DFT results

## monoclinic MgNiO2 (C2/m)
r²SCAN+U results
enthalpy of formation: -2.15 eV atom⁻¹

## trigonal Ni9Zn2Al7 (P-31m)
r2SCAN results
enthalpy of formation: -0.58 eV atom⁻¹

## monoclinic ZrTe2O8 (P2_1), non-spin-polarized
r2SCAN results
enthalpy of formation: -1.66 eV atom⁻¹

## hexagonal Ba3Co(CN)3 (P6_3/m)
r2SCAN results
enthalpy of formation: -0.73 eV atom⁻¹

## hexagonal Zr5CSb3 (P6_3/mcm)
PBEsol results
enthalpy of formation: -0.87 eV atom⁻¹

## CuAu-type NbIr
PBEsol results
enthalpy of formation: -0.53 eV atom⁻¹

## rhombohedral LiY2SbO6 (R3)
r2SCAN results
enthalpy of formation: -2.80 eV atom⁻¹

## tetragonal PrAu2Ga2 (P4/nmm)
r2SCAN results
enthalpy of formation: -0.73 eV atom⁻¹